First-principles data

We ran hybrid DFT (HSE06) on orthorhombic FeSN (Pmn2$_{1}$) and found that its D(E) averaged from about 0.4 eV below to about 0.4 eV above E$_{F}$ is 0.020 states/eV per atom and its largest single-site spin moment (m$_{max}$) is 1.006 μ_B. When substitutional Ga on the Zn site ($\mathrm{Ga_{Zn}}$) in tetragonal Sr$_{5}$Mg$_{4}$Zn (P4/mmm) (substitution level 1/4) is calculated with optPBE-vdW, the D(E) averaged from about 0.4 eV below to about 0.4 eV above E$_{F}$ is 0.847 states/eV per atom. When the neutral B vacancy ($\mathrm{V_{B}}$) in trigonal Ga$_{3}$BN$_{2}$P$_{2}$ (P3m1) (32 atoms per supercell) is calculated with r2SCAN+D4, the D(E) averaged from about 0.4 eV below to about 0.4 eV above E$_{F}$ is 0.114 states/eV per atom. We ran hybrid DFT (HSE06) on Li substituting for Mg in Mg2Ga (P63/mmc) (1 in 36) and found that its D(E) averaged from about 0.4 eV below to about 0.4 eV above E$_{F}$ is 0.362 states/eV per atom. We ran r2SCAN+SOC on Ti substituting for Al in MoAl12 (Im-3) (4.17% Ti) and found that its D(E) averaged from about 0.4 eV below to about 0.4 eV above E$_{F}$ is 0.374 states/eV per atom. We ran DFT-PBEsol on neutral Ga on the N site ($\mathrm{Ga_{N}}$) (next to 1 Ga) in tetragonal Ca$_{2}$InGaN$_{2}$ (P4mm) (24 atoms per supercell) and found that its D(E) averaged from about 0.4 eV below to about 0.4 eV above E$_{F}$ is 0.229 states/eV per atom. When the neutral Ge vacancy ($\mathrm{V_{Ge}}$) (next to 3 Mo, 5 Si and 2 W) in monoclinic WMo$_{2}$Ge$_{3}$Si$_{3}$ (Cm) (27 atoms per supercell) is calculated with MS1, the D(E) averaged from about 0.4 eV below to about 0.4 eV above E$_{F}$ is 0.380 states/eV per atom. We ran optB88-vdW on tetragonal Rb$_{2}$WClI$_{5}$ (I4mm) and found that its D(E) averaged from about 0.4 eV below to about 0.4 eV above E$_{F}$ is 0.811 states/eV per atom. When monoclinic La$_{4}$Co$_{2}$Si$_{3}$Ge (Cm) is calculated with DFT-PBEsol, the D(E) averaged from about 0.4 eV below to about 0.4 eV above E$_{F}$ is 0.842 states/eV per atom and the La$_{2}$CoGe$_{2}$–La$_{2}$CoSi$_{2}$ mixing energy (C2/m endmembers as reference) is 8.935 meV/atom. When Ta2N (P-31m) is calculated with mBEEF, the D(E) averaged from about 0.4 eV below to about 0.4 eV above E$_{F}$ is 0.359 states/eV per atom. When neutral Au on the U site ($\mathrm{Au_{U}}$) in orthorhombic UAu$_{2}$Al$_{2}$ (Cmme) (30 atoms per supercell) is calculated with DFT-PBEsol (remark: not the ground state), the D(E) averaged from about 0.4 eV below to about 0.4 eV above E$_{F}$ is 1.440 states/eV per atom, the spin polarisation in the vicinity of the Fermi level is 64.01 %, the total spin magnetic moment of the cell is 12.79 μ_B and the largest single-site spin moment (m$_{max}$) is 2.265 μ_B. When substitutional Ge on the Fe site ($\mathrm{Ge_{Fe}}$) in cubic perovskite strontium ferrate(IV) (Pm$\bar{3}$m) (25% Ge doping) is calculated with hybrid DFT (HSE06), the D(E) averaged from about 0.4 eV below to about 0.4 eV above E$_{F}$ is 0.085 states/eV per atom, the spin polarisation in the vicinity of the Fermi level is 90.32 %, the total spin magnetic moment of the cell is 12 μ_B and the largest single-site spin moment (m$_{max}$) is 3.644 μ_B. When substitutional Sb on the Se site ($\mathrm{Sb_{Se}}$) (site 6 of 7) in trigonal Ti$_{2}$Pt$_{2}$SSe$_{7}$ (P3m1) (substitution level 1/21) is calculated with r2SCAN+SOC, the D(E) averaged from about 0.4 eV below to about 0.4 eV above E$_{F}$ is 0.297 states/eV per atom. When substitutional Pb on the In site ($\mathrm{Pb_{In}}$) (site 1 of 2) in trigonal Y$_{9}$In$_{3}$O$_{2}$ (P$\bar{3}$m1) (substitution level 1/6) is calculated with r2SCAN+SOC, the D(E) averaged from about 0.4 eV below to about 0.4 eV above E$_{F}$ is 0.810 states/eV per atom. When substitutional Hf on the Sc site ($\mathrm{Hf_{Sc}}$) in tetragonal ScIrAu$_{2}$ (P4/mmm) (substitution level 1/8) is calculated with SG4, the D(E) averaged from about 0.4 eV below to about 0.4 eV above E$_{F}$ is 0.214 states/eV per atom. We ran rev-vdW-DF2 on substitutional Ba on the Sr site ($\mathrm{Ba_{Sr}}$) in monoclinic Sr$_{2}$Pd$_{3}$ (C2/c) (substitution level 1/12) and found that its D(E) averaged from about 0.4 eV below to about 0.4 eV above E$_{F}$ is 0.341 states/eV per atom. We ran DFT (r2SCAN) on NiAs-type AuSn and found that its D(E) averaged from about 0.4 eV below to about 0.4 eV above E$_{F}$ is 0.307 states/eV per atom. When substitutional Si on the In site ($\mathrm{Si_{In}}$) in orthorhombic Hf$_{3}$InN (Cmcm) (substitution level 1/6) is calculated with MGGAC, the D(E) averaged from about 0.4 eV below to about 0.4 eV above E$_{F}$ is 0.443 states/eV per atom. When a neutral Ga-on-S antisite (site 1 of 2) in Y4GaAsS2 (P2/m) (32-atom cell) is calculated with DFT-PBEsol, the D(E) averaged from about 0.4 eV below to about 0.4 eV above E$_{F}$ is 0.427 states/eV per atom. When tetragonal Zr$_{4}$GaCo (I422) is calculated with WC, the D(E) averaged from about 0.4 eV below to about 0.4 eV above E$_{F}$ is 1.269 states/eV per atom. When orthorhombic MgPtPdAg (Pmmm) is calculated with MS1, the D(E) averaged from about 0.4 eV below to about 0.4 eV above E$_{F}$ is 0.452 states/eV per atom. When rhombohedral ZnW$_{17}$N$_{18}$ (R3m) is calculated with DFT-PBEsol (remark: doubtful: the average over energy may be far from the value at the Fermi level itself, and can even change the other way), the D(E) averaged from about 0.4 eV below to about 0.4 eV above E$_{F}$ is 0.463 states/eV per atom. We ran r2SCAN+D3(BJ)-ATM+SOC on substitutional Hf on the Ti site ($\mathrm{Hf_{Ti}}$) in Heusler TiPd$_{2}$Al (substitution level 1/8) and found that its D(E) averaged from about 0.4 eV below to about 0.4 eV above E$_{F}$ is 0.668 states/eV per atom. We ran HSE12s on substitutional Cd on the Al site ($\mathrm{Cd_{Al}}$) in monoclinic Y$_{3}$Zn$_{9}$Al$_{2}$ (C2/m) (substitution level 1/4) and found that its D(E) averaged from about 0.4 eV below to about 0.4 eV above E$_{F}$ is 0.388 states/eV per atom. We ran DFT (r2SCAN) on ScRhPt2 (C2/m, no. 12) and found that its D(E) averaged from about 0.4 eV below to about 0.4 eV above E$_{F}$ is 0.765 states/eV per atom, its isotropic shear modulus μ (Hill approximation) is 110.5 GPa, its polycrystalline Young's modulus (Hill) is 283.3 GPa, its Voigt-Reuss-Hill Poisson ratio ν$_{VRH}$ is 0.281, its longitudinal wave speed c$_{L}$ in a polycrystal is 5.003 km/s and its transverse elastic wave velocity in the polycrystal is 2.760 km/s. We ran HISS on the neutral Ga vacancy ($\mathrm{V_{Ga}}$) (site 3 of 5) in tetragonal Ba$_{2}$Ga$_{7}$Sn (P$\bar{4}$m2) (30 atoms per supercell) and found that its D(E) averaged from about 0.4 eV below to about 0.4 eV above E$_{F}$ is 0.251 states/eV per atom. When rhombohedral TaTi$_{3}$V$_{6}$W$_{2}$ (R3m) is calculated with HSE12s, the D(E) averaged from about 0.4 eV below to about 0.4 eV above E$_{F}$ is 1.296 states/eV per atom and the Ta$_{2}$V$_{3}$W–Ti$_{2}$V$_{3}$W mixing energy (R$\bar{3}$m endmembers as reference) is 1.956 meV/atom. We ran BEEF-vdW on Sn substituting for Ga in Ir3Ga2Al (P4/mmm) (1 in 8) (remark: doubtful: the average over energy may be far from the value at the Fermi level itself, and can even change the other way) and found that its D(E) averaged from about 0.4 eV below to about 0.4 eV above E$_{F}$ is 0.296 states/eV per atom. We ran r2SCAN+SOC on neutral H at an interstitial site ($\mathrm{H_{i}}$) in rhombohedral Hf$_{4}$NbCN$_{4}$ (R3m) (30 atoms per supercell) and found that its D(E) averaged from about 0.4 eV below to about 0.4 eV above E$_{F}$ is 0.288 states/eV per atom. We ran hybrid DFT (HSE06) on MgAu14Al (P4/mmm) and found that its D(E) averaged from about 0.4 eV below to about 0.4 eV above E$_{F}$ is 0.266 states/eV per atom. When substitutional Au on the Pd site ($\mathrm{Au_{Pd}}$) (site 2 of 4) in tetragonal Pd$_{9}$Cu$_{2}$Bi (P4/mmm) (substitution level 1/18) is calculated with HSE12, the D(E) averaged from about 0.4 eV below to about 0.4 eV above E$_{F}$ is 0.404 states/eV per atom. When monoclinic Nb$_{11}$AsTe$_{4}$ (Cm) is calculated with DFT (LDA), the D(E) averaged from about 0.4 eV below to about 0.4 eV above E$_{F}$ is 0.627 states/eV per atom.